{"formula": "AgTi4C2Sb", "sg": "P-6m2", "xc": "vdW-DF-cx", "average DOS within approximately ±0.2 eV of the Fermi level [states/eV per atom]": 0.621}
{"formula": "In3ScSr2O8", "sg": "Cm", "xc": "HSE06", "theoretical VBM–CBM gap [eV]": 3.73}
{"formula": "TaTiS3Se", "sg": "P3m1", "xc": "PBEsol+DMFT", "largest paramagnetic-state d-shell local moment at long times [Bohr magnetons]": 0.068, "max. instantaneous d moment [Bohr magnetons]": 1.474, "quasiparticle mass renormalisation": 1.041}
{"formula": "white tin (tin)", "xc": "GGA-PBEsol", "basal-plane ρλ [10⁻¹⁶ Ω m²]": 7.875, "c-axis resistivity–mean free path product [10⁻¹⁶ Ω m²]": 9.267}
{"formula": "PbNi2O4", "sg": "Fd-3m", "xc": "r²SCAN", "remark": "without LO-TO splitting", "top zone-centre optical mode [cm-1]": 568}
{"formula": "MoZr5N6", "sg": "P-3m1", "xc": "PBEsol+DMFT", "largest paramagnetic-state d-shell local moment at long times [Bohr magnetons]": 0.344, "max. instantaneous d moment [Bohr magnetons]": 1.716, "quasiparticle mass renormalisation": 1.147}
{"formula": "Pd3CdMgSi", "sg": "R3m", "xc": "HSE06", "K_0 [GPa]": 130}
{"formula": "VW2Si2", "sg": "P4/mbm", "xc": "GGA-PBEsol", "average DOS within approximately ±0.2 eV of the Fermi level [states/eV per atom]": 0.797, "arithmetic mean of the Voigt and Reuss shear moduli [GPa]": 102.7, "Hill Young's modulus E_H [GPa]": 269.9, "elastic stiffness c11 [GPa]": 333.5, "elastic stiffness c12 [GPa]": 177.2, "elastic stiffness c13 [GPa]": 210.0}
{"formula": "PdNi", "sg": "R-3m", "xc": "HSE06", "theoretical VBM–CBM gap [eV]": 0.00}
{"formula": "HfVPtS6", "sg": "P3m1", "xc": "r²SCAN", "remark": "doubtful: it includes the strain energy of another functional's geometry", "formation energy from the elements [eV per atom]": -1.07}
{"formula": "ZrTeHI", "sg": "R3m", "xc": "BEEF-vdW", "cell volume per atom [Å³ per atom]": 24.6}
{"formula": "Ni2PtW", "sg": "I-4m2", "xc": "GGA-PBEsol", "cell volume per atom [Å³ per atom]": 12.7}